| Compound | Space group | Method | Remark | Result |
|---|---|---|---|---|
| IrLa4Zn3 | P4/mmm | PBEsol | - | single-crystal elastic constant C33 86.11 GPa; single-crystal elastic constant C44 21.34 GPa; isotropic Poisson ratio (VRH) 0.348; longitudinal wave velocity of the polycrystalline aggregate 3.396 km s⁻¹; transverse acoustic velocity vT in polycrystalline form 1.639 km s⁻¹; Debye characteristic temperature from elastic data 189.4 K |
| C3Sc4 | I-43d | HLE16 | - | calculated bandgap energy 0.45 eV |
| ClH2I3Lu2 | P3m1 | r²SCAN+D3(BJ) | - | lowest q = 0 optical phonon frequency ν_opt (minus sign if imaginary) 14.23 cm^-1 |
| Al2In2N3Sb | Cm | BEEF-vdW | - | density of electronic states g(E) within roughly 0.2 eV on either side of the Fermi level 0.225 states/eV per atom |
| Al2CF2 | P-3m1 | PBE0 | - | calculated direct gap Eg,dir 2.924 eV |
| IrSn2 | P42/mnm | HSE12 | - | density of electronic states g(E) within roughly 0.2 eV on either side of the Fermi level 0.173 states/eV per atom; ΔE relative to Fm-3m 80.20 meV/atom |
| AsBi2Hf2Sb | P4mm | HSE06 | - | mean atomic volume 24.8 A^3/atom |
| AgCsS | P63/mmc | LDA | without LO-TO splitting | highest phonon wavenumber at q = 0 (without LO–TO splitting) 224 cm^-1 |